At the DFT-r2SCAN level, Bi at the Σ5 (210)[001] symmetric tilt grain boundary in bcc Mo (substituting for Mo 0.3 Å from the boundary plane, one solute atom per 0.89 nm²) (remark: this method missed its lab check) shows a solute segregation energy, referenced to a substitutional site in bulk Mo (negative values favour segregation) of -0.88 eV.